Calculated properties

According to SCAN+rVV10, oxygen [P41212, No. 92] (6 GPa) has a net magnetic moment μ of 1.00 μB/atom. At the HSE06+D3(BJ) level, H2VO3 [C2/c, No. 15] (magnetic ordering: ferromagnetic) shows a net magnetic moment μ of 0.17 μB/atom. According to DFT (LDA), Ag2Cr3NbS8 [R-3m] (spins up-up-down) has a net magnetic moment μ of 0.20 μB/atom. According to N12, Fe2MgO3 [Immm, No. 71] has a net magnetic moment μ of 1.33 μB/atom.